Computed values

Calculations on the In solute–vacancy exchange jump into a neighboring W site of W (Im-3m, cubic) (migration path of 2.74 Å, initial-to-final site vector (0.5, 0.5, 0.5) in crystal coordinates) with GGA-PBEsol (remark: not checked against measurements) yield a migration energy E<sub>m</sub> of 0.44 eV.